Simulation summary

r2SCAN meta-GGA run on tetragonal Ti3FeRu4 in P4/mmm, no. 123 finished: imaginary dielectric function ε_2 (interband only) at 3 eV = 32, imaginary dielectric function ε_2 (interband only) at 5 eV = 12
r2SCAN meta-GGA run on tetragonal Zr3Cu4Sn6 in I4/mmm, no. 139 finished: imaginary dielectric function ε_2 (interband only) at 0.5 eV = 44, imaginary dielectric function ε_2 (interband only) at 0.75 eV = 41, imaginary dielectric function ε_2 (interband only) at 1 eV = 47, imaginary dielectric function ε_2 (interband only) at 1.25 eV = 34, imaginary dielectric function ε_2 (interband only) at 1.5 eV = 32, imaginary dielectric function ε_2 (interband only) at 2 eV = 25
r2SCAN meta-GGA run on Ba9Sn3N2 in P-3m1 finished: imaginary dielectric function ε_2 (interband only) at 0.5 eV = 11, imaginary dielectric function ε_2 (interband only) at 0.75 eV = 11, imaginary dielectric function ε_2 (interband only) at 1 eV = 10, imaginary dielectric function ε_2 (interband only) at 1.25 eV = 9.8, imaginary dielectric function ε_2 (interband only) at 1.5 eV = 11, imaginary dielectric function ε_2 (interband only) at 2 eV = 17
r2SCAN meta-GGA run on monoclinic MoPd4Pt in P2/m, no. 10 finished: imaginary dielectric function ε_2 (interband only) at 3 eV = 14, imaginary dielectric function ε_2 (interband only) at 5 eV = 6.0
r2SCAN meta-GGA run on rhombohedral LaY2Rh9 in R-3m, no. 166 finished: imaginary dielectric function ε_2 (interband only) at 0.5 eV = 87, imaginary dielectric function ε_2 (interband only) at 0.75 eV = 68, imaginary dielectric function ε_2 (interband only) at 1 eV = 60, imaginary dielectric function ε_2 (interband only) at 1.25 eV = 50, imaginary dielectric function ε_2 (interband only) at 1.5 eV = 43, imaginary dielectric function ε_2 (interband only) at 2 eV = 28
r2SCAN meta-GGA run on tetragonal Ta2Ni9Ga in P4/mmm, no. 123 finished: imaginary dielectric function ε_2 (interband only) at 3 eV = 23, imaginary dielectric function ε_2 (interband only) at 5 eV = 7.8
r2SCAN meta-GGA run on face-centered cubic palladium finished: imaginary dielectric function ε_2 (interband only) at 0.5 eV = 52, imaginary dielectric function ε_2 (interband only) at 0.75 eV = 48, imaginary dielectric function ε_2 (interband only) at 1 eV = 41, imaginary dielectric function ε_2 (interband only) at 1.25 eV = 34, imaginary dielectric function ε_2 (interband only) at 1.5 eV = 29, imaginary dielectric function ε_2 (interband only) at 2 eV = 18
r2SCAN meta-GGA run on monoclinic Cu6Zn3Ga2 in C2/m, no. 12 finished: imaginary dielectric function ε_2 (interband only) at 3 eV = 13, imaginary dielectric function ε_2 (interband only) at 5 eV = 6.1
r2SCAN meta-GGA run on monoclinic Zr3NbBi in C2/m, no. 12 finished: imaginary dielectric function ε_2 (interband only) at 0.5 eV = 61, imaginary dielectric function ε_2 (interband only) at 0.75 eV = 47, imaginary dielectric function ε_2 (interband only) at 1 eV = 40, imaginary dielectric function ε_2 (interband only) at 1.25 eV = 35, imaginary dielectric function ε_2 (interband only) at 1.5 eV = 30, imaginary dielectric function ε_2 (interband only) at 2 eV = 25
r2SCAN meta-GGA run on orthorhombic PrPd2Ge in Pnma, no. 62 finished: imaginary dielectric function ε_2 (interband only) at 3 eV = 13, imaginary dielectric function ε_2 (interband only) at 5 eV = 7.4
r2SCAN meta-GGA run on orthorhombic Hf6RuZn5 in Cmmm, no. 65 finished: imaginary dielectric function ε_2 (interband only) at 3 eV = 14, imaginary dielectric function ε_2 (interband only) at 5 eV = 9.6
r2SCAN meta-GGA run on trigonal TaNb3In2C2 in P3m1, no. 156 finished: imaginary dielectric function ε_2 (interband only) at 0.5 eV = 24, imaginary dielectric function ε_2 (interband only) at 0.75 eV = 24, imaginary dielectric function ε_2 (interband only) at 1 eV = 39, imaginary dielectric function ε_2 (interband only) at 1.25 eV = 22, imaginary dielectric function ε_2 (interband only) at 1.5 eV = 14, imaginary dielectric function ε_2 (interband only) at 2 eV = 16
r2SCAN meta-GGA run on orthorhombic YNi4As in Cmmm, no. 65 finished: imaginary dielectric function ε_2 (interband only) at 3 eV = 8.8, imaginary dielectric function ε_2 (interband only) at 5 eV = 6.3
r2SCAN meta-GGA run on Sc3TaN4 in Cmmm finished: imaginary dielectric function ε_2 (interband only) at 0.5 eV = 13, imaginary dielectric function ε_2 (interband only) at 0.75 eV = 3.3, imaginary dielectric function ε_2 (interband only) at 1 eV = 6.7, imaginary dielectric function ε_2 (interband only) at 1.25 eV = 9.3, imaginary dielectric function ε_2 (interband only) at 1.5 eV = 4.6, imaginary dielectric function ε_2 (interband only) at 2 eV = 1.5
r2SCAN meta-GGA run on Sr3In4 in Immm finished: imaginary dielectric function ε_2 (interband only) at 3 eV = 8.4, imaginary dielectric function ε_2 (interband only) at 5 eV = 4.1
r2SCAN meta-GGA run on tetragonal La2FeCuC in P4/mmm, no. 123 finished: imaginary dielectric function ε_2 (interband only) at 3 eV = 9.8, imaginary dielectric function ε_2 (interband only) at 5 eV = 6.8